Task: estimate the binary-encounter-Bethe (BEB) theory on Hartree-Fock orbitals with an ωB97M-V threshold result for gaseous TiI4 (name: titanium tetraiodide) (remark: not checked against measurements; Hartree-Fock's electronic state may differ from DFT's).
Answer: maximum total ionisation cross section by electron impact 23.4 Å² and peak position of the electron-impact ionization cross section 56 eV

Task: estimate the binary-encounter-Bethe (BEB) theory on Hartree-Fock orbitals with an ωB97M-V threshold result for gaseous Ta(SH)5 (name: pentakis(sulfanyl)tantalum) (remark: not checked against measurements; Hartree-Fock's electronic state may differ from DFT's).
Answer: maximum total ionisation cross section by electron impact 23.1 Å² and peak position of the electron-impact ionization cross section 64 eV

Task: estimate the binary-encounter-Bethe (BEB) theory on Hartree-Fock orbitals with an ωB97M-V threshold result for gaseous BClI (name: chloroiodoboron) (remark: not checked against measurements).
Answer: maximum total ionisation cross section by electron impact 10.0 Å² and peak position of the electron-impact ionization cross section 60 eV

Q: What does binary-encounter-Bethe (BEB) theory on Hartree-Fock orbitals with an ωB97M-V threshold give for gaseous tBuBr (name: tert-butyl bromide) (remark: not checked against measurements)?
A: The maximum total ionisation cross section by electron impact is 14.7 Å² and the peak position of the electron-impact ionization cross section is 70 eV.

Q: What does binary-encounter-Bethe (BEB) theory on Hartree-Fock orbitals with an ωB97M-V threshold give for gaseous Si(nBu)Cl2 (name: butyldichlorosilicon) (remark: not checked against measurements)?
A: The maximum total ionisation cross section by electron impact is 19.4 Å² and the peak position of the electron-impact ionization cross section is 72 eV.

Task: estimate the binary-encounter-Bethe (BEB) theory on Hartree-Fock orbitals with an ωB97M-V threshold result for gaseous SiF2Br2 (name: dibromodifluorosilane) (remark: not checked against measurements).
Answer: maximum total ionisation cross section by electron impact 10.9 Å² and peak position of the electron-impact ionization cross section 78 eV

Task: estimate the binary-encounter-Bethe (BEB) theory on Hartree-Fock orbitals with an ωB97M-V threshold result for gaseous BaMe2 (name: dimethylbarium) (remark: not checked against measurements; too low, as an outer core shell is left out).
Answer: maximum total ionisation cross section by electron impact 13.2 Å² and peak position of the electron-impact ionization cross section 54 eV

Q: What does binary-encounter-Bethe (BEB) theory on Hartree-Fock orbitals with an ωB97M-V threshold give for gaseous Y(OH)2 (name: dihydroxoyttrium) (remark: not checked against measurements; Hartree-Fock's electronic state may differ from DFT's)?
A: The maximum total ionisation cross section by electron impact is 8.53 Å² and the peak position of the electron-impact ionization cross section is 72 eV.

Task: estimate the binary-encounter-Bethe (BEB) theory on Hartree-Fock orbitals with an ωB97M-V threshold result for gaseous AuMe3(PMe3) (name: trimethyl(trimethylphosphine)gold) (remark: not checked against measurements; Hartree-Fock's electronic state may differ from DFT's).
Answer: maximum total ionisation cross section by electron impact 26.9 Å² and peak position of the electron-impact ionization cross section 74 eV

Q: What does binary-encounter-Bethe (BEB) theory on Hartree-Fock orbitals with an ωB97M-V threshold give for gaseous MoF4Cl (name: chlorotetrafluoromolybdenum) (remark: not checked against measurements; Hartree-Fock's electronic state may differ from DFT's)?
A: The maximum total ionisation cross section by electron impact is 9.59 Å² and the peak position of the electron-impact ionization cross section is 108 eV.

Task: estimate the binary-encounter-Bethe (BEB) theory on Hartree-Fock orbitals with an ωB97M-V threshold result for gaseous Se(CF3) (name: (trifluoromethyl)selenium) (remark: not checked against measurements).
Answer: maximum total ionisation cross section by electron impact 7.49 Å² and peak position of the electron-impact ionization cross section 94 eV

Q: What does binary-encounter-Bethe (BEB) theory on Hartree-Fock orbitals with an ωB97M-V threshold give for gaseous Rh(acac)(chd) (name: (acetylacetonato)(1,3-cyclohexadiene)rhodium) (remark: not checked against measurements; Hartree-Fock's electronic state may differ from DFT's)?
A: The maximum total ionisation cross section by electron impact is 33.4 Å² and the peak position of the electron-impact ionization cross section is 80 eV.

Q: What does binary-encounter-Bethe (BEB) theory on Hartree-Fock orbitals with an ωB97M-V threshold give for gaseous In(O2CH)2 (name: bis(formato)indium) (remark: not checked against measurements)?
A: The maximum total ionisation cross section by electron impact is 12.1 Å² and the peak position of the electron-impact ionization cross section is 98 eV.

Task: estimate the binary-encounter-Bethe (BEB) theory on Hartree-Fock orbitals with an ωB97M-V threshold result for gaseous SiEtF (name: ethylfluorosilicon) (remark: not checked against measurements).
Answer: maximum total ionisation cross section by electron impact 9.48 Å² and peak position of the electron-impact ionization cross section 74 eV

Task: estimate the binary-encounter-Bethe (BEB) theory on Hartree-Fock orbitals with an ωB97M-V threshold result for gaseous W(NO) (name: nitrosyltungsten) (remark: not checked against measurements; Hartree-Fock's electronic state may differ from DFT's; a ground state's spin is unsure; spin-contaminated).
Answer: maximum total ionisation cross section by electron impact 8.70 Å² and peak position of the electron-impact ionization cross section 73 eV

Q: What does binary-encounter-Bethe (BEB) theory on Hartree-Fock orbitals with an ωB97M-V threshold give for gaseous Ni(CO)2(N2) (name: dicarbonyl(dinitrogen)nickel) (remark: not checked against measurements; its ionization threshold is unsure; Hartree-Fock's electronic state may differ from DFT's)?
A: The maximum total ionisation cross section by electron impact is 10.9 Å² and the peak position of the electron-impact ionization cross section is 110 eV.

Task: estimate the binary-encounter-Bethe (BEB) theory on Hartree-Fock orbitals with an ωB97M-V threshold result for gaseous IrBr(CO)3 (name: bromotricarbonyliridium) (remark: not checked against measurements; Hartree-Fock's electronic state may differ from DFT's).
Answer: maximum total ionisation cross section by electron impact 16.6 Å² and peak position of the electron-impact ionization cross section 82 eV

Q: What does binary-encounter-Bethe (BEB) theory on Hartree-Fock orbitals with an ωB97M-V threshold give for gaseous TiOI (name: iodooxotitanium) (remark: not checked against measurements; its ionization threshold is unsure; Hartree-Fock's electronic state may differ from DFT's)?
A: The maximum total ionisation cross section by electron impact is 10.3 Å² and the peak position of the electron-impact ionization cross section is 63 eV.

Q: What does binary-encounter-Bethe (BEB) theory on Hartree-Fock orbitals with an ωB97M-V threshold give for gaseous OsCp2 (name: bis(cyclopentadienyl)osmium) (remark: not checked against measurements; Hartree-Fock's electronic state may differ from DFT's)?
A: The maximum total ionisation cross section by electron impact is 29.3 Å² and the peak position of the electron-impact ionization cross section is 71 eV.

Task: estimate the binary-encounter-Bethe (BEB) theory on Hartree-Fock orbitals with an ωB97M-V threshold result for gaseous GaCl2(OMe) (name: dichloro(methoxo)gallium) (remark: not checked against measurements).
Answer: maximum total ionisation cross section by electron impact 12.5 Å² and peak position of the electron-impact ionization cross section 80 eV

Task: estimate the binary-encounter-Bethe (BEB) theory on Hartree-Fock orbitals with an ωB97M-V threshold result for gaseous GaH3(NMe3) (name: trihydrido(trimethylamine)gallium) (remark: not checked against measurements).
Answer: maximum total ionisation cross section by electron impact 14.4 Å² and peak position of the electron-impact ionization cross section 75 eV

Q: What does binary-encounter-Bethe (BEB) theory on Hartree-Fock orbitals with an ωB97M-V threshold give for gaseous Mo(N2) (name: (dinitrogen)molybdenum) (remark: not checked against measurements; Hartree-Fock's electronic state may differ from DFT's)?
A: The maximum total ionisation cross section by electron impact is 8.95 Å² and the peak position of the electron-impact ionization cross section is 68 eV.

Task: estimate the binary-encounter-Bethe (BEB) theory on Hartree-Fock orbitals with an ωB97M-V threshold result for gaseous AsH2(CF3) (name: (trifluoromethyl)arsine) (remark: not checked against measurements).
Answer: maximum total ionisation cross section by electron impact 8.07 Å² and peak position of the electron-impact ionization cross section 93 eV

Q: What does binary-encounter-Bethe (BEB) theory on Hartree-Fock orbitals with an ωB97M-V threshold give for gaseous InH(NEtMe) (name: (ethylmethylamido)hydridoindium) (remark: not checked against measurements)?
A: The maximum total ionisation cross section by electron impact is 15.0 Å² and the peak position of the electron-impact ionization cross section is 74 eV.